Simulation summary

[HSE06 hybrid DFT] monoclinic K₂HgSeTe (P2₁/m, monoclinic), (010) face, 9.1 Å film: calculated lowest direct bandgap = 2.693 eV
[PET-OMAD-S (machine-learned potential)] rock-salt MgSe (Fm-3m), Ga substituting for Mg, 1 in 16: substitution energy = 2.23 eV
[r2SCAN meta-GGA] tetragonal La₂AsTe (P4/mmm, tetragonal), neutral arsenic-on-tellurium antisite (As_{Te}), 32-atom cell: DOS near E_F (about ±0.4 eV) = 0.407 states/eV per atom
[DFT (PBEsol)] monoclinic CdZn₄Se₂Te₃ (Cm, monoclinic), (010) face, 8.5 Å film: surface energy = 0.33 J/m²
[r2SCAN+D3(BJ)] monoclinic HfVS₂Se₂ (Pm, monoclinic): lattice parameter a = 5.963 Å, b-axis length = 3.518 Å, c-axis length = 6.101 Å, density = 5.858 g/cm^3, nearest-neighbor distance averaged over all atoms = 2.465 Å, lattice angle β of the conventional cell = 90.14 deg
[PBEsol+SOC] monoclinic MnZnF₄ (P2₁/c, monoclinic) (remark: not the ground state): net spin moment = 0.83 μB per atom
[DFT (PBEsol)] monoclinic Sr₂Ca₄SeTe₅ (C2/m, monoclinic): calculated bandgap energy = 1.40 eV
[PET-MAD-S 1.6 (machine-learned potential)] Zr2Ti4MoN7 (C2/m) (remark: without LO-TO splitting): highest-frequency Γ mode without LO–TO splitting = 589 1/cm
[r2SCAN meta-GGA] tetragonal Y₅Bi₄S (I4/m, tetragonal), (001) face, 12.3 Å film: nearest-neighbor distance averaged over all atoms = 2.972 Å, height difference between the highest and lowest nuclei in the film = 9.816 Å, minimum nearest-neighbour distance = 2.788 Å
[r2SCAN meta-GGA] rhombohedral Y₂NiZnO₆ (R3̄, rhombohedral), (112̄0) face, 10.9 Å film: IP = 6.56 eV
[DFT (PBEsol)] V2TiO5 (Cmcm), (001) surface, 9.7 Å film: WF = 3.90 eV
[DFT-LDA] rhombohedral La₂Co₂Si (R3̄m, rhombohedral), neutral lanthanum self-interstitial (Laᵢ), 35-atom cell: DOS near E_F (about ±0.4 eV) = 1.056 states/eV per atom